Calculated properties

Q: What does GGA-PBE give for Cu2CdSnO4 [C2/m] (+0.75% biaxial strain in the (001) plane)?
A: The distance from Cu to its farthest first-shell neighbor is 1.883 angstrom and the strain along the (001) plane normal is -0.783 %.

Task: estimate the GGA-PBEsol result for Cu2NiSn [Amm2] (uniaxially strained by +0.75% along [100]).
Answer: distance from Cu to its farthest first-shell neighbor 2.905 angstrom and mean transverse normal strain -0.252 %

Task: estimate the r²SCAN result for Au2Cu2In3Sn [Pmm2] (+1% biaxial strain in the (010) plane).
Answer: distance from Cu to its farthest first-shell neighbor 3.107 angstrom and strain along the (010) plane normal -1.642 %

Task: estimate the r²SCAN result for Br3CsCu [C2221].
Answer: distance from Cu to its farthest first-shell neighbor 2.522 angstrom